First-principles data

| formula | symmetry | system | theory | result |
|---|---|---|---|---|
| LaCuF6 | R-3m | - | PBEsol+DMFT | largest lasting moment of a d shell in the paramagnet 1.787 μB; largest instantaneous moment of a d shell 1.836 μB |
| Al5RhZr | P4/mmm | - | PBEsol+DMFT | largest lasting moment of a d shell in the paramagnet 0.027 μB; largest instantaneous moment of a d shell 1.072 μB; mass enhancement of the quasiparticles 1.007 |
| Mn3BeTe4 | P-4m2 | uniaxially strained by +1.5% along [110] | PBEsol+DMFT | largest lasting moment of a d shell in the paramagnet 4.800 μB; largest instantaneous moment of a d shell 4.821 μB |
| Hf2Pt2Co2ZnGa | P-4m2 | - | PBEsol+DMFT | largest lasting moment of a d shell in the paramagnet 0.919 μB; largest instantaneous moment of a d shell 1.564 μB; mass enhancement of the quasiparticles 2.798 |